DFT results

| crystal | space group | system | method | remark | formation enthalpy [eV] |
|---|---|---|---|---|---|
| TaW3S7Se | Pm | neutral S vacancy (site 6 of 7), 24-atom cell, from the pure elements | r2SCAN | doubtful: it includes the strain energy of another functional's geometry | 3.42 |
| Mn2FeSi | I4/mmm | neutral Mn vacancy (next to 4 Fe and 4 Mn), 32-atom cell, from the pure elements | PET-OMat-S (machine-learned potential) | - | 1.80 |
| MgPb2SnSe4 | P-1, no. 2 | neutral Pb vacancy (VPb), 32-atom cell, from the pure elements | PBEsol | - | 1.37 |
| Zr4RuPd | P4/mmm, no. 123 | neutral Pd vacancy (VPd), 24-atom cell, from the pure elements | r2SCAN | - | 2.30 |